Computed values

formula	symmetry	system	method	remark	result
gaseous CaCl2	-	name: calcium dichloride	binary-encounter-Bethe (BEB) theory on G0W0 levels//ωB97X-D3(BJ)	this method missed its lab check	σ_max (total electron-impact ionization) 10.8 Å²
cubic BP	-	C interstitial, charge +1, 1 unpaired electron	r2SCAN + T-matrix	not checked against measurements; leaves out scattering by the defect's spin or reorientation	lowest resonant phonon-scattering frequency, sharp or broad, from the scattering phase shifts 6.0 THz
layered hexagonal phase of AlN with hafnium on 6.25% of the cation sites and a compensating cation-vacancy concentration of 2.08% of those sites, constrained to stay flat	-	clamped to the wurtzite phase's (0001) plane at +2% biaxial strain, one quasi-random Al44Hf3N48 cell	r2SCAN+rVV10	not checked against measurements	cell length a 3.201 angstrom; c lattice parameter 4.372 angstrom
Ge(100)-(2×1):H with one H bonded to each Ge of every dimer	-	band of the Hf-N stretch of N bonded to two C and Hf (mixed with the N-C stretch of CH2 bonded to C and N; the lower in wavenumber of 2 such; one mode per cell) at the reacting site after the step Ge-H* + Hf(NEtMe)4 → Ge-Hf(NEtMe)3* + HNEtMe, 1.3 nm² cell	rev-vdW-DF2	the product may have lower forms	ν̃_harm 498 cm^-1
a-InGaZnO4 (low density, 4.75 g/cc)	-	O vacancy holding one H (charge 0; as H on metal; the missing O was bonded to 2 In and 1 Ga; nearest metals Ga at 1.8 Å, In at 2.3 Å, Zn at 2.9 Å, In at 3.0 Å and Ga at 3.1 Å)	hybrid DFT (HSE06)	not checked against measurements; a learned potential made the glass	energy relative to the average of the two neighboring charge states (positive if this form is never stable) 0.91 eV
amorphous Ga2O3	-	Ga atom (bonded to 4 O; 2.91 Å from the defect) at interstitial H (charge -1; as a hydroxyl; nearest metals Ga at 2.5 Å, Ga at 2.5 Å, Ga at 2.8 Å, Ga at 2.9 Å and Ga at 3.1 Å)	DFT (r2SCAN)	such values missed their lab check; a learned potential made the glass; metals trap two of the electrons	nuclear quadrupole coupling constant C_Q of ⁷¹Ga -16.6 MHz; electric field gradient asymmetry parameter 0.89
gaseous ScCl3(NMe3)	-	name: trichloro(trimethylamine)scandium	ωB97M-V//ωB97X-D3(BJ)	-	cation ΔE_relax (neutral geometry → loosely bound fragments) -1.52 eV
an N vacancy with added H near the interface of Si3N4 on the polar faces of GaN	-	1.4 Å into the amorphous Si3N4 from interface 2, the N face, (000-1), of GaN against Si3N4	DFT (r2SCAN)	one site in one model; the passivant doesn't stay bonded at the defect; its depth differs with its charge; not checked against measurements	energy gained by binding H, relative to interstitial H 1.8 Å into a-Si3N4, for E_F at the GaN valence-band edge -0.12 eV; energy gained by binding H, relative to interstitial H 1.8 Å into a-Si3N4, for E_F at the centre of the GaN gap -0.12 eV
Mo3Al	Pm-3n	Sc migration by the vacancy mechanism, on Mo's site, paired with a vacancy of Mo, rich limits set by the pure elements or spontaneous vacancies, ignoring other compounds	RPBE on r2SCAN geometries	the same calculation in r2SCAN missed its lab check; an upper bound; diffusion in real samples may be far faster	E_a for diffusion, equilibrium c_v, Mo-rich 6.02 eV; E_a for diffusion, equilibrium c_v, Al-rich 5.72 eV
Si dangling bond (backed by two Si and one O) with added O near the interface of HfO2/SiO2 on Si(001)	-	0.6 Å into the Si from interface 1, the upper (001) face of Si against SiO2	DFT (r2SCAN)	one site in one model; the site was built around H, so may be tight; a lower structure may be missing; not checked against measurements	dissociation energy for release of a free O atom, defect charge q = 0 in both initial and final states 5.70 eV
fluorinated α-phase Al2O3(0001) with 10.2 F per square nanometre	-	ligand transfer F* + HI → I* + HF, which hands I to a top Al atom (originally bonded to 2 O and 2 F), 1.37 nm² cell	r2SCAN+rVV10	not checked against measurements; the starting site has a lower form	energy of the most stable bound state found, relative to the separated reactants -0.60 eV; reaction energy from the most strongly bound state found to the separated products 0.89 eV
(2×1) Si(001) with H termination everywhere else	-	band of the rock of SiH2 bonded to Cl and Si (mixed with the motion of the slab's own bonds; one mode per cell) at the reacting site after the step SiH2Cl2(g) → SiH2Cl* + Cl* (at the two atoms of one dimer (bare Si and bare Si)), 2.4 nm² cell	rev-vdW-DF2	not checked against measurements; the product may have lower forms	IR intensity per cell from the dynamic dipole normal to the surface 0.8 km/mol
Al7InN8	Cm	B incorporated on the In sublattice, an ordered alloy	r2SCAN with HSE06 band edges + a polaron self-interaction correction	such peaks were too low in GaN	vertical emission energy for radiative electron capture by the +1 state 2.45 eV
alpha-quartz GeO2	P3121	Al incorporated on the Ge sublattice	DD-RSH-CAM	this method missed its lab check on levels	classical CC-diagram barrier to nonradiative electron trapping by a defect of charge 0 1.57 eV
Cu	Fm-3m	atomic boron adsorbed on the (111) surface, unreconstructed, with the B step (close-packed, with a triangular microfacet), on the vicinal (332) surface with terraces 11.7 Å wide, one B per 7.6 Å of step, with B at the step, in an fcc hollow, bonded to 1 Cu of the terrace and 2 Cu of the step's edge	DFT (PBEsol)	not checked against measurements; on a coarse k-mesh; may be a saddle	relative energy (lowest-energy step site set to zero) 0.97 eV
gaseous InC9F6H16NO2, the monomer of In2(C7H10F6NO2)2(Me)4 (C7H10F6NO2 has SMILES COCCNCC([O-])(C(F)(F)F)C(F)(F)F)	-	from the crystal with space group P21/c, 2 formula units per primitive cell	rev-vdW-DF2	-	smallest harmonic vibrational wavenumber ν̃_min 19 cm^-1
β-Si3N4	P63/m	Pd on Si's site, charge -3, spin 1/2, about C1 symmetry, nucleus: N with 3 Si at 1.72 to 1.77 Å, 4.73 Å from the atom with the most spin	r2SCAN on HSE06 geometries	-	¹⁴N nuclear quadrupole coupling constant -2.27 MHz; Voronoi spin population of the atom 0.013 electrons
bare Ir(111)	-	band of the bend of IrH bonded to 9 Ir (2 modes per cell) at the reacting site before the step Cl* + H* → HCl (earlier: HCl dissociates at a bond to H), 1.0 nm² cell	r2SCAN+rVV10	such values missed their lab check in r2SCAN+rVV10	intensity-weighted ⟨ν̃_harm⟩ 446 cm^-1; ω_harm (D in place of H) 316 cm^-1
isolated Au adatom on W(110) under 3% biaxial tensile strain	-	-	r2SCAN+rVV10	not checked against measurements	E_a for hopping along the fast-diffusion direction 0.265 eV
ZnO	P63mc	Zn-site Hg at an a+c mixed threading dislocation (TMD), Burgers vector 1/3⟨11-23⟩, line along [0001], glide plane (1-100), lowest core structure found, one defect per 10.4 Å of line	HSE06 on r2SCAN geometries	the same calculation in r2SCAN missed its lab check in Si; may not be converged with the cell's size	defect–dislocation binding energy at E_F = E_V + 0.14 eV, positive for attraction 0.80 eV; defect–dislocation binding energy at E_F = E_V + 2.45 eV, positive for attraction 0.80 eV
4H-SiC (space group P6₃mc) in which V replaces 2.78% of the C atoms (1.3×10²¹ cm⁻³)	-	periodic array of neutral dopants, site beside 4 Si (hexagonal), at the undoped r2SCAN lattice, site symmetry m, no spin-orbit coupling	HSE06 on r2SCAN geometries	not checked against measurements	calculated band gap of the pristine host 3.137 eV
Ru	P63/mmc	suspended (11-20)-oriented film, 0.68 nm in thickness,, 5 atomic layers, with 5 Cl atoms/nm² adsorbed in an ordered layer on the top face	RPBE on rescaled r2SCAN geometries	functionals differ widely on its moments	Fermi-level DOS normalized per conductor atom 1.39 states/(eV atom)
(0001)-oriented wurtzite Al0.75Y0.25N between short-circuited nitrogen-terminated HfN(111) electrodes	-	8 cation planes thick, ordered alloy with zigzag chains of the rarer cation, rock-salt HfN strained to fit the film, abrupt single-domain model	r2SCAN+rVV10	not checked against measurements	bulk ⟨Δz⟩ (mean out-of-plane polar cation–anion offset) 0.57 angstrom
ZrSiO4	I41/amd	N incorporated on the O sublattice, net spin 2 μB at charge +3 and 1 μB at charge +2, in a metastable form at charge +2	HISS	one charge is never the lowest (negative U); the same atoms are lower as another defect; from an extrapolated curve; such barriers missed their lab check, and real ones can be far lower	ΔE_b for electron capture, q = +3 (classical, from potential energy curves along the configuration coordinate) 1.49 eV